DFT results

ωB97X-D3(BJ) run on formation of Al(GeH2CH3)(CH3)Cl from Al(CH3)2Cl and GeH2 via gas-phase insertion finished: Hirshfeld charge on Al in the product = 0.47 e, Hirshfeld charge on Ge in the product = 0.13 e